Simulation summary

Cs<sub>3</sub>Bi<sub>5</sub>Cu<sub>2</sub>S<sub>10</sub> [Pnnm] was studied in r2SCAN+rVV10, where its formation energy equals -0.72 eV/atom.

The Mössbauer signal from 119Sn nuclei in ZnIn<sub>6</sub>Sn<sub>2</sub> [C2/m] was studied in DFT (r2SCAN), where its isomer shift against CaSnO3 or SnO2 (Sn) equals 2.68 mm/s, its quadrupole splitting (Sn) equals 0.47 mm/s, its field gradient Vzz (Sn) equals -5.40 ×10²¹ V/m² and its field gradient's asymmetry (Sn) equals 0.52.

La<sub>2</sub>GaGe [P2<sub>1</sub>/m] was studied in DFT (r2SCAN), where its formation energy equals -0.86 eV/atom.

Within r2SCAN+U shifted to the HSE06 gap, Co<sub>2</sub>(TeO<sub>3</sub>)F<sub>2</sub> [Pnma] is found to have a refractive index at long wavelengths of 1.90, an electronic permittivity of 3.61, a refractive index at 589 nm of 1.94, a birefringence at long wavelengths of 0.094, a birefringence at 589 nm of 0.105 and a Abbe number of 30.

Within r2SCAN+rVV10, Al<sub>2</sub>Se<sub>3</sub> [Imm2] is found to have a distance to the next valence band of 1.33 eV.

Within DFT (r2SCAN), KCu7S4 [P1] is found to have an energy above hull of 27 meV/atom, a cohesive energy of 3.71 eV/atom and a density of 5.21 g/cm³.

HgVTeO<sub>6</sub> [C2/c] was studied in DFT (r2SCAN), where its magnetic moment equals 0.00 μB/atom.

KLaPuBr<sub>6</sub> [P-31c] was studied in r2SCAN+rVV10 shifted to the HSE06 gap, where its refractive index at long wavelengths equals 1.94, its electronic permittivity equals 3.77, its refractive index at 589 nm equals 1.85, its birefringence at long wavelengths equals 0.228, its birefringence at 589 nm equals 0.137 and its onset of direct absorption at 1 per μm equals 1.54 eV.

Within DFT (r2SCAN), Ce2Ir4GeSi3 [P-4m2] is found to have a nearest neighbours (Ir–Si) of 2.38 Å, a nearest neighbours (Ir–Ge) of 2.46 Å and a nearest neighbours (Ce–Ir) of 3.16 Å.

Sc<sub>2</sub>CoAl<sub>8</sub> [P4/mmm] was studied in DFT (r2SCAN), where its states at the Fermi level per eV per atom of its element (Sc 3d) equals 0.51, its states at the Fermi level per eV per atom of its element (Co 3d) equals 0.58 and its states at the Fermi level per eV per atom of its element (Al 3p) equals 0.19.

Within hybrid DFT (HSE06), LaVN<sub>3</sub> [P1] is found to have a calculated least direct gap of 2.01 eV and a calculated band gap with spin-orbit coupling of 1.61 eV.

Within r2SCAN shifted to the HSE06 gap, Na<sub>4</sub>Sc<sub>3</sub>TcO<sub>8</sub> [R-3m] is found to have a refractive index at long wavelengths of 1.98, an electronic permittivity of 3.92, a refractive index at 589 nm of 2.42, a birefringence at long wavelengths of 0.249, a birefringence at 589 nm of 1.285 and an onset of direct absorption at 1 per μm of 2.01 eV.

Within DFT (r2SCAN), Mg<sub>2</sub>Rh<sub>3</sub>Sn<sub>2</sub> [R3m] is found to have a plasma frequency of 4.81 eV, a rms Fermi velocity of 5.36 ×10⁵ m/s, a resistivity times mean free path of 12.3 ×10⁻¹⁶ Ω m², a lowest plasma frequency of 3.78 eV, a highest plasma frequency of 5.24 eV and a resistivity times mean free path along best axis of 10.2 ×10⁻¹⁶ Ω m².

C<sub>6</sub>H<sub>14</sub>AgClN<sub>2</sub>O<sub>4</sub> [P2<sub>1</sub>/m] was studied in r2SCAN+rVV10 shifted to the HSE06 gap, where its refractive index at long wavelengths equals 1.66, its electronic permittivity equals 2.75, its refractive index at 589 nm equals 1.67, its birefringence at long wavelengths equals 0.015, its birefringence at 589 nm equals 0.017 and its Abbe number equals 60.

Within r2SCAN+rVV10, K2CeCu2Se4 [C2/m] is found to have a mean Bader charge (K) of 0.80 e, a mean Bader charge (Ce) of 1.80 e, a mean Bader charge (Cu) of 0.37 e and a mean Bader charge (Se) of -1.03 e.

Within DFT (r2SCAN), Ba<sub>3</sub>Pd<sub>2</sub>Cu<sub>2</sub> [C2/m] is found to have an elastic constant (C44) of 17.5 GPa, an elastic constant (C55) of 18.8 GPa, an elastic constant (C66) of 16.0 GPa, an elastic constant (C15) of 1.3 GPa, an elastic constant (C25) of -1.2 GPa and an elastic constant (C35) of 2.0 GPa.